HfO2 [Pca21], C on O's site next to F on O's site, in its lowest form at each charge
functional: HSE06
remark: not checked against measurements
lowest diagonal component of the elastic dipole tensor in its principal axes, for charge state +1 and a Fermi level at the valence band edge (positive if it swells the crystal): 4.0 eV
intermediate principal value of the force dipole tensor (elastic dipole, positive for dilation of the crystal) in the +1 charge state, EF at the valence band top: 10.9 eV
largest principal elastic dipole component, q = +1, Fermi level referenced to and set at the VBM (positive sign for lattice dilation): 15.9 eV

2H-WSe₂ [P6₃/mmc], substitutional Er on the W site (Er_W)
functional: r²SCAN+rVV10
remark: this charge state isn't settled
Bader charge of the Er atom in charge state 0: 1.62 e
Bader charge of the Er atom in charge state -1: 1.60 e

one Ni adatom on free-standing monolayer 1T-PtSe₂ with one Pt vacancy, landing site when arriving from above
functional: r²SCAN+rVV10
remark: this method missed its lab check
height above the mid-plane of the sheet: 0.52 Å

gaseous Mo(NtBu)2Br, name: bromobis(tert-butylimido)molybdenum
functional: ωB97M-V//ωB97X-D3(BJ)
remark: not checked against measurements
IP_vert: 7.77 eV
adiabatic ionization energy: 7.34 eV
EA_v: 1.57 eV
adiabatic electron affinity (AEA): 1.78 eV
anion vertical electron detachment energy (VEDE): 1.80 eV

one extra In atom in organosilicate glass (SiCOH) with a 1:1 methyl:Si ratio, for q = 0, averaged over cells with only the lowest-energy site of each counted
functional: HSE06 on r²SCAN geometries
remark: not checked against measurements; the glass is a bond-switching model
solution energy relative to a free In atom: 0.06 eV

gas-phase dissociation TiCl3(NMe2)⁻ → TiCl3⁻ + NMe2
functional: ωB97M-V//ωB97X-D3(BJ)
remark: not checked against measurements
ΔE_diss(0 K): 3.05 eV

amorphous In-Ga-Zn oxide (In:Ga:Zn = 3:1:2), O atom (neighbours Zn at 1.92 Å (which has 4 O), Zn at 1.97 Å (4 O), Zn at 2.06 Å (5 O), In at 2.14 Å (5 O)), defect-free, quenched sample 3
functional: r²SCAN ΔSCF
remark: not checked against measurements; a learned potential made the glass
O 1s core-level binding energy shift relative to the O average in the defect-free film: -0.36 eV

gas-phase reaction Hf(MeCp)2(CH3)2 + cyclo[OSiH2OSiH2OSiH2] → Hf(OSiH2OSiH2OSiH2CH3)(MeCp)2(CH3), second reactant: a molecular model of a siloxane ring of three Si; surface modeled: silica
functional: ωB97X-D3(BJ)
hafnium–carbon distance across the broken bond in the product: 5.37 Å
residual Hf···C Mayer bond order in the product after cleavage of that bond: 0.00
distance between the newly bonded Hf and O atoms in the product: 1.98 Å
product Mayer bond order for the newly created Hf–O bond: 0.90
distance between the newly bonded Si and C atoms in the product: 1.86 Å
product Mayer bond order for the newly created Si–C bond: 1.14

am-InGaZnO₄, Zn atom (bonded to 4 O; 2.95 Å from the defect) at interstitial H (charge -1; as H on metal; nearest metals Zn at 1.7 Å, Ga at 1.8 Å, Zn at 2.7 Å, Ga at 2.9 Å and Zn at 3.0 Å)
functional: r2SCAN
remark: such values missed their lab check; a learned potential made the glass; usually not the lowest form at this charge
⁶⁷Zn NQCC (C_Q): -20.6 MHz
quadrupolar asymmetry parameter ηQ: 0.64

amorphous In-Zn-O with In:Zn = 1:5, Zn atom (bonded to 4 O; to 5 O without the defect; 2.69 Å from the defect) at interstitial H (charge +1; as a hydroxyl; nearest metals Zn at 2.4 Å, Zn at 2.4 Å, Zn at 2.6 Å, Zn at 2.7 Å and Zn at 2.7 Å)
functional: r2SCAN
remark: not checked against measurements; a learned potential made the glass; without the cell's charged background, about 0.2 eV higher per unit of positive charge; with the core hole its sign may differ
Zn 1s XPS binding energy shift (initial-state approximation) referenced to the mean of all Zn sites in the defect-free film: -0.01 eV
ΔEB(Zn 1s, initial state) with respect to the same site in the defect-free cell: 0.34 eV

aqueous cleavage of the Ge-Ge bond of GeH3-GeH3 (a cluster model of germanium) by OH⁻, explicit solvation by 3 extra waters, 1 molar etchant, direct channel, not via an adduct
functional: r²SCAN-D4/SMD//B3LYP-D4
remark: this method missed its lab check; ωB97M-V's barriers for Ge and SiGe are far above those from measured etch rates
ΔG‡ at 25 °C (maximum rise in G from the reactants or any prior minimum): 92.7 kJ mol⁻¹
log10(k_Eyring/s⁻¹) per bond at 25 °C with 1 mol/L etchant: -3.4

gas-phase reaction ZrF3 → ZrF2 + F
functional: a collision-limit estimate on ωB97M-V//PBE0-D3(BJ) with Lindemann falloff
remark: not checked against measurements; a ground state's spin is unsure
log10 of the upper-bound rate coefficient in s⁻¹ (300 °C, 100 Pa N₂ buffer gas): -46.7

Si-substituted ZrO₂ with the tetragonal P42/nmc structure and an Si cation fraction of 6.25%, zero pressure, one Zr₃₀Si₂O₆₄ SQS
functional: r²SCAN+rVV10
mean BEC of Si: 3.87 e
mean BEC of Zr: 5.40 e
mean BEC of O: -2.65 e

hydrogenated amorphous silicon carbonitride (SiCN:H) with 21% H (modelled as Si46N32C26H28), reaction Si-N + NH3 → Si-NH2 + H-N of one molecule with one Si-N bond, at one 1.73 Å bond picked as typical, with the attacked Si bonded to 1 H, 2 N and 1 C, and the leaving N to 3 Si at angles of 123° and 126° to the bond
functional: PBE0-D3(BJ) on r²SCAN+rVV10 geometries
remark: the same calculation in r2SCAN+rVV10 missed its lab check on reaction energies; the glass is a bond-switching model; other bonds change too; this glass's gap and easiest reactions may be those of defects; the attacked bond doesn't fully break
ΔrE relative to the infinitely separated molecule and glass, negative if exoergic: 1.43 eV

amorphous HfF₄ (a-HfF₄), reaction HfBr4* → Hf vacancy + HfBr4(g) at a top Hf atom (originally bonded to 6 F), in-plane supercell area: 1.39 nm2
functional: RPBE//r²SCAN+rVV10
remark: not checked against measurements; a state may be metastable; one site of one small amorphous model
desorption energy of the volatile etch product: -0.83 eV

gas-phase reaction InH2(OiPr) → InH3 + Me2CO
functional: CCSD(T)//PBE0-D3(BJ)
remark: not checked against measurements
one-step activation enthalpy at 298 K: 99.8 kJ mol⁻¹

wurtzite Al0.75Sc0.25N with Lu on 2.08% of the cation sites, stress-free, one quasi-random Al35Sc12LuN48 cell
functional: LDA
remark: the same calculation in HSE06 missed its lab check
calculated electronic band gap (counting any defect levels): 3.40 eV

gas-phase reaction MoOF4 + cyclo[CH2SiH2CH2SiH2] → MoO(CH2SiH2CH2SiH2F)F3, second reactant: a molecular model of a carbosilane ring of two Si; surface modeled: a low-k organosilicate
functional: r²SCAN-D4//ωB97X-D3(BJ) (ωB97X-V for some structures)
remark: not checked against measurements
H(TS) − H(separated reactants) at 298 K on the singlet (S = 0) surface: 87.4 kJ mol⁻¹

Ni2In3 [P-3m1]
functional: r²SCAN + spin-orbit coupling
remark: not checked against measurements
(ρ₀λ)_a, constant mean free path: 12.9 ×10⁻¹⁶ Ω m²
ρ₀λ product along c (constant mean free path approximation): 20.0 ×10⁻¹⁶ Ω m²
ρλ averaged over directions at constant λ: 14.6 ×10⁻¹⁶ Ω m²

Ta-doped 2H-MoSe₂ (P63/mmc, 12.5% of Mo sites substituted, 2.0×10²¹ cm⁻³), ordered uncharged dopants in a bulk layered crystal, r2SCAN+rVV10-optimized lattice of the undoped material, spin-orbit effects ignored
functional: LAK on r²SCAN+rVV10 geometries
remark: the same calculation in HSE06 missed its lab check
calculated ΔEg on doping (host-like band edges): -0.090 eV

β-Si₃N₄, substitutional As on the N site (As_N), N site with 3 Si ligands, mean bond length 1.73 Å, net spin moment 0 μB when the charge is +2 and 1 μB when it is +1
functional: HISS
remark: one charge is never the lowest (negative U)
total mass-weighted distortion ΔQ (+2/+1): 4.43 amu^½ Å
peak atomic displacement for the +2/+1 charge-state pair: 0.46 Å

pristine α-Al₂O₃(0001), Br atom (in Br3Si; bonded to Si, and to Al of the surface; one of 3 alike) of reacted SiBr4 (split into Br3Si (on Al and O) and Br (on Al)), adsorbed at a surface density of 0.73 × 10¹⁴ per cm²
functional: r²SCAN on r²SCAN+rVV10 geometries
remark: other products may be lower
ground-state Bader charge of Br: -0.67 e
net Bader charge of the core-ionized bromine atom, core-hole charge included: 0.04 e
screening electrons gained by the adsorbate with the core hole (Bader count, which overstates charge transfer): 0.19
initial-state Br 3d5/2 CLS range over like atoms (max − min): 0.07 eV

ordered Hf₀.₅Zr₀.₅O₂ [P1̄], substitutional Cu on the Zr site (Cu_Zr), chemically ordered alloy
functional: r2SCAN
nearest-neighbour distance dNN of Cu (neighbour: O), charge +3: 1.79 Å
copper displacement from the lattice site in the +3 charge state: 0.89 Å
nearest-neighbour distance dNN of Cu (neighbour: O), charge +2: 1.80 Å
copper displacement from the lattice site in the +2 charge state: 0.67 Å
nearest-neighbour distance dNN of Cu (neighbour: O), charge +1: 1.81 Å
copper displacement from the lattice site in the +1 charge state: 0.66 Å

Si [Fd3̄m], interstitial Co atom at an intrinsic stacking fault (ISF) on (111), net charge +1 e
functional: r2SCAN
Q_Bader(Co), lowest-energy fault site: -0.16 e
nearest-neighbour distance of Co at the lowest-energy site in the fault: 2.191 Å
cobalt Bader net charge away from the fault (bulk-like site): 0.27 e
nearest-neighbor distance of Co far from the fault: 2.414 Å

tetragonal rutile SnO₂, substitutional Ca on the Sn site (Ca_Sn), net charge -2 e
functional: PBEsol
calcium–oxygen distance for the 2 closest oxygen neighbors: 2.19 Å
longitudinal force constant ΦL(Ca–O) for the 2 O atoms nearest to Ca: 5.5 eV/Å²
3rd to 6th shortest Ca–O interatomic distance: 2.24 Å
spring constant for stretching between calcium and the 3rd to 6th closest oxygen atoms: 4.5 eV/Å²

Co [P6₃/mmc], random distribution of Si on the Co sublattice, 3.1 per 100 host sites, ferromagnetic initial configuration
functional: PBEsol
typical spacing from one silicon atom to the closest other silicon atom: 3.71 Å
typical nearest-neighbor distance from Si to Co: 2.44 Å
typical spacing from one cobalt atom to the closest other cobalt atom: 2.42 Å

bare InN(101̄0), neutral C atom on N's site, 1.61 nm² simulation cell
functional: rev-vdW-DF2//r²SCAN+rVV10
remark: r2SCAN+rVV10 missed its lab check
E(top layer) − E(layer 6): -0.43 eV
segregation energy, 6th atomic layer → 2nd atomic layer (negative = favourable): -0.41 eV
segregation energy from the 6th to the 3rd atomic layer, negative if favorable: -0.16 eV
segregation energy from layer 6 to layer 4, negative if favorable: -0.11 eV

bare hexagonal La2O3(0001), reaction La* + HCOOH(g) → La(HCOO)* + H* (on O) at a top La atom (originally bonded to 6 O), 1.20 nm² cell
functional: HSE06-D3(BJ)//r²SCAN+rVV10
remark: not checked against measurements
ΔE_rxn for the ligand-uptake step: -2.02 eV

rutile-structured TiO₂ with 2 aluminum substituted for titanium and 1 missing oxygen atom per 8 formula units, lowest-energy configuration found, (001) film under -2% biaxial strain, space group Cm, ideal rutile axes with a ≤ b, single domain at 0 K and constant strain
functional: PBEsol
remark: the same calculation in r2SCAN+rVV10 missed its lab check; undoped rutile TiO2 comes out much too soft
lowest principal static k-value: 28.9
middle eigenvalue of ε_static: 33.7
largest principal static dielectric constant: 72.4

(Al, F)-codoped TiO₂ in the α-PbO₂ structure (1 Al_Ti + 1 F_O in 16 f.u.), lowest-energy configuration found, zero stress
functional: LDA
remark: the same calculation in r2SCAN+rVV10 missed its lab check; these methods wrongly put other TiO2 phases below rutile; the α-PbO2-type cell's phonons weren't tested
energy relative to rutile: -19.0 meV per formula unit

decomposition of adsorbed CHC to adsorbed CH and adsorbed atomic carbon on Al/Sc-terminated Al₃Sc(111)
functional: rev-vdW-DF2
remark: this method missed its lab check
intrinsic activation energy of the surface step, from the adsorbed reactant: 1.13 eV

reaction Mo((CH3)3CN)* → Mo(CH3C(CH2)(CH3)N)* + H* on Mo/Si-terminated tetragonal MoSi2(110)
functional: harmonic transition-state theory on RPBE//rev-vdW-DF2
remark: the barrier may be too low, as DFT didn't follow the whole path
log10(kf/s⁻¹) at 200 °C: -0.3
log10(kf/s⁻¹) at 300 °C: 1.9
log10(kf/s⁻¹) at 400 °C: 3.5
log10 of the reverse rate coefficient in s⁻¹ per surface site at 300 °C, for unit coverages of the reacting species: 7.8